Simulation summary

CaCu3O4 [Cmmm]
functional: r²SCAN+rVV10
largest atomic moment: 0.57 μB
magnetisation: 0.00 T